Calculated properties

HSE06 predicts that Eu2Si5N8 [Pmn21] has a theoretical bandgap of 2.49 eV.
r2SCAN predicts that Mn3Pd2Au3 [#189] has a Fermi-level DOS projected onto Mn 3d orbitals (per eV per Mn atom) of 0.21, a Fermi-level DOS projected onto Pd 4d orbitals (per eV per Pd atom) of 0.085 and a Fermi-level DOS projected onto Au 5d orbitals (per eV per Au atom) of 0.063.
r2SCAN gives LaRh2SnAs [#129] a Vzz(As) of -7.68 ×10²¹ V/m², a (Vxx − Vyy)/Vzz at the As site of 0.00, an abs(CQ) for As of 57.7 MHz and a maximum arsenic nuclear quadrupole resonance (NQR) frequency of 28.9 MHz.
r²SCAN+rVV10 gives Pr4CuBr5 [#12] an ε1 at 633 nm of 3.7 and a dielectric loss factor ε″ at 633 nm wavelength of 3.2.
r²SCAN+rVV10 gives C16H12BrN [#5] a mean Bader charge on carbon atoms of 0.04 e, a mean Bader charge on hydrogen atoms of 0.07 e, a mean Bader charge on nitrogen atoms of -1.31 e and a mean Bader charge on bromine atoms of -0.08 e.
r2SCAN gives IrPSe [#31] a CBM effective mass of 0.60 m0.
r2SCAN predicts that HfFeCo4 [F-43m] has a theoretical electronic band gap Eg with SOC included of 0.00 eV.
r²SCAN+rVV10 predicts that La6BiAs3P2 [#12] has a Fermi-level DOS projected onto La 5d orbitals (per eV per La atom) of 0.050, a Fermi-level DOS projected onto La 4f orbitals (per eV per La atom) of 0.009, a Fermi-level DOS projected onto Bi 6s orbitals (per eV per Bi atom) of 0.00, a Fermi-level DOS projected onto Bi 6p orbitals (per eV per Bi atom) of 0.11, a Fermi-level DOS projected onto As 4s orbitals (per eV per As atom) of 0.00 and a Fermi-level DOS projected onto As 4p orbitals (per eV per As atom) of 0.031.